Calculations on CrGeSbO₆ [P4₂nm] with r²SCAN+U yield a mean atomic volume of 10.3 Å^3/atom.